We ran GGA-PBEsol on the (10-10) surface of InTi₆Sb₂ in P-62m (film thickness 6.3 Å) and found that its work function is 4.10 eV.
When the (001) surface of HgSnS₂ in P-1 (film thickness 9.2 Å) is calculated with LDA (remark: doubtful: it includes the strain energy of another functional's geometry), the surface energy is 0.70 J/m².
When a substitutional Se impurity at the Te site in Na₃TeF in R-3m (1-in-7 replacement) is calculated with SevenNet-0+D3(BJ) (machine-learned potential), the substitution energy is -0.34 eV.
We ran PET-OMat-S (machine-learned potential) on Pd7SnP2Te2 in I4/mmm and found that its shear modulus (Hill average) is 35.27 GPa, its Young's modulus (Hill average) is 95.46 GPa, its elastic constant C11 is 150.2 GPa, its elastic constant C12 is 107.4 GPa, its elastic constant C13 is 74.38 GPa and its elastic constant C33 is 165.1 GPa.
We ran SevenNet-0 (machine-learned potential) on Ta2Ni3PdAu2 in C222 and found that its energy of formation is -0.24 eV per atom.
When La6CoRhC8 in P-1 is calculated with MS-PBEl, the density of states within about 0.4 eV of the Fermi level is 0.332 states/eV per atom.
We ran r²SCAN on a substitutional Cd impurity at the Zn site in GaZnHf₄N₂ in P-6m2 (1-in-4 replacement) and found that its substitution energy is 0.30 eV.
We ran HSE on a (11-20) film of RbRuF6 (about 8 Å thick) and found that its net moment is 0.38 μB per atom.
When InNi₄U in F-43m is calculated with HSEsol (remark: doubtful), the spin polarisation near the Fermi level is 15.05 % and the largest spin moment on one atom is 1.835 μB.
When a substitutional I impurity at the S site (site 2 of 2) in SnCdK₂S₄ in C2 (with 6.25% iodine) is calculated with r²SCAN, the net spin moment of the cell is 1 μB and the largest spin moment on one atom is 0.192 μB.
We ran r²SCAN+rVV10 on Al₅Ni₄Ru in P4/mmm and found that its density of states within about 0.2 eV of the Fermi level is 0.464 states/eV per atom.
We ran MACE-MPA-0 (machine-learned potential) on a neutral N interstitial in Hf₆O in P-31m (supercell of 28 atoms, under hafnium-rich conditions) and found that its defect formation energy is -3.66 eV.